{"compound": "ordered Mg0.5Cd0.5O", "space_group": "R-3m", "method": "PBEsol", "remark": "without LO-TO splitting", "maximum zone-center phonon frequency (no LO-TO splitting) [cm^-1]": 493}
{"compound": "Na2AgAsTe4", "space_group": "I-4", "method": "MACE-MPA-0 (machine-learned potential)", "remark": "without LO-TO splitting", "maximum zone-center phonon frequency (no LO-TO splitting) [cm^-1]": 195}
{"compound": "MgCd2HgTe4", "space_group": "P-42m", "system": "at 2 gigapascals", "method": "r²SCAN", "remark": "without LO-TO splitting", "maximum zone-center phonon frequency (no LO-TO splitting) [cm^-1]": 266}
{"compound": "Hg2SnGeAs4", "space_group": "I-42m", "method": "SevenNet-0 (machine-learned potential)", "remark": "without LO-TO splitting", "maximum zone-center phonon frequency (no LO-TO splitting) [cm^-1]": 209}